Computed values

tetragonal ZnGeP2 (P-4m2), (001) in-plane biaxial strain of +2%
functional: r²SCAN
lattice strain perpendicular to the (001) planes: -1.742 %

tetragonal Co4Al3Ge (P4/mmm), (001) in-plane biaxial strain of -2%
functional: PBEsol
lattice strain perpendicular to the (001) planes: 2.352 %

scheelite HfGeO4, (001) in-plane biaxial strain of -1.2%
functional: r²SCAN
lattice strain perpendicular to the (001) planes: 1.047 %

tetragonal YBiO2I2 (P4mm), (001) in-plane biaxial strain of +2%
functional: r2SCAN+D3(BJ)
lattice strain perpendicular to the (001) planes: -1.856 %

Cu2HgSnS4 (I-42m), +0.75% biaxial strain in the (001) plane
functional: r²SCAN
lattice strain perpendicular to the (001) planes: -0.998 %

tetragonal Hf4TaW3Si4 (I-42m), (001) in-plane biaxial strain of -1.5%
functional: PBEsol
lattice strain perpendicular to the (001) planes: 0.806 %

tetragonal CuAlSnSe4 (I-4), (001) in-plane biaxial strain of +2%
functional: HSE06
lattice strain perpendicular to the (001) planes: -1.904 %

tetragonal Cu2ScAlSe4 (I-42m), (001) in-plane biaxial strain of +0.5%
functional: r²SCAN
lattice strain perpendicular to the (001) planes: -0.720 %